{"compound": "Ni12AlSi3", "space_group": "P4/mmm", "method": "PBEsol", "K0 [GPa]": 231}
{"compound": "VW2O6", "space_group": "No. 136", "method": "r2SCAN", "K0 [GPa]": 267}
{"compound": "In2Ni5Co", "space_group": "No. 139", "method": "r2SCAN", "K0 [GPa]": 152}
{"compound": "Hg3Zn2S5", "space_group": "Cm", "method": "Stillinger-Weber (force field)", "K0 [GPa]": 75}
{"compound": "TiCd2O4", "space_group": "No. 95", "method": "MACE-MPA-0 (machine-learned potential)", "K0 [GPa]": 133}
{"compound": "YGeNO2", "space_group": "No. 24", "method": "MACE-MPA-0 (machine-learned potential)", "K0 [GPa]": 175}
{"compound": "V4RhPt", "space_group": "F-43m", "method": "PET-OMat-S (machine-learned potential)", "K0 [GPa]": 190}
{"compound": "ZrTeFI", "space_group": "P1", "method": "PET-MAD-S 1.6+D3(BJ) (machine-learned potential)", "K0 [GPa]": 36}
{"compound": "InAl5NP3As2", "space_group": "No. 6", "method": "GFN1-xTB (tight binding)", "K0 [GPa]": 67}
{"compound": "SnGa2In2O8", "space_group": "No. 12", "method": "MACE-MPA-0 (machine-learned potential)", "remark": "doubtful: it relaxed to a cell whose proportions differ from the given one's by over 8%", "K0 [GPa]": 84}
{"compound": "InAsS2", "space_group": "C2/m", "method": "PET-OMat-S (machine-learned potential)", "K0 [GPa]": 32}
{"compound": "La4CuAg5", "space_group": "Amm2", "method": "PBEsol", "K0 [GPa]": 56}